Computed values

PBEsol+D3(BJ) predicts that monoclinic C₁₀H₁₂N₂ in P2₁/c (1 GPa) has a mh* (harmonic average over directions) of 1.758 m₀.
DFT (r2SCAN) predicts that α-La₂WO₆ (under biaxial strain of -2.25% in the (001) plane, other dimensions fixed) has an ε(0) of 20.
r2SCAN+rVV10 predicts that GeSiC2 in R3m (at 4.5 GPa) has a volume change of -4.835 %.
HSE06+D3 gives rhombohedral ZrTiSe₂H₂Br₂ in R3m (biaxially strained by -0.75% in the (0001) plane) a cell length a of 3.451 Å, a lattice parameter c of 41.30 Å, a crystallographic density Dx of 5.365 g/cm^3, a ⟨dNN⟩ of 2.325 Å, a shortest Se nearest-neighbour distance of 2.575 Å and a longest Se bond length in the first coordination shell of 2.706 Å.
PET-OMAD-S (machine-learned potential) gives In6AlAs7 in R3m (remark: without LO-TO splitting) an ω_max(Γ) of 346 1/cm.
DFT (r2SCAN) predicts that hexagonal Ti₄AlSn in P-6m2 has an optical reflectivity at a wavelength of 589 nm of 53.78 %, an index of refraction at 589 nm of 3.414, an extinction coefficient κ (λ = 589 nm) of 3.172, an index of refraction at 193 nm of 2.128 and an extinction coefficient κ (λ = 193 nm) of 2.207.
SevenNet-l3i5 (machine-learned potential) predicts that monoclinic HfZrGe₂O₈ in Pm has a lowest q = 0 optical phonon frequency ν_opt (minus sign if imaginary) of 68.49 1/cm.
DFT-PBEsol gives orthorhombic Hf₄C₃Se in Cmmm a density of electronic states g(E) within roughly 0.2 eV on either side of the Fermi level of 0.248 states/eV per atom, an arithmetic mean of the Voigt and Reuss shear moduli of 138.1 GPa, a Hill-averaged Young's modulus of 340.8 GPa, a Poisson's ratio from the Hill-averaged bulk and shear moduli of 0.234, a longitudinal sound velocity vl (polycrystalline) of 5.662 km/s and a polycrystalline shear wave velocity of 3.338 km/s.
DFT-PBEsol predicts that tetragonal CuFePb in P4/nmm (in the unit cell of CuFeSb) has a ⟨dNN⟩ of 2.534 Å and an average Pb-site bond length (9 nearest neighbors) of 2.751 Å.
DFT (LDA) predicts that rhombohedral KTlBr₂ in R-3m (remark: without LO-TO splitting) has an ω_max(Γ) of 137 1/cm.
r2SCAN+D3(BJ) gives trigonal TiPt₂S₅Se in P3m1 (biaxially strained by +1% in the (0001) plane) a V/N of 20 Å³/atom.
DFT-PBEsol predicts that orthorhombic NbMoNi₂Co₄ in Cmmm has a crystallographic density Dx of 9.811 g/cm^3, a ⟨dNN⟩ of 2.492 Å, a cell length a of 6.983 Å, a b-axis lattice constant of 7.250 Å, a lattice parameter c of 3.624 Å and an average Ni-site bond length (12 nearest neighbors) of 2.532 Å.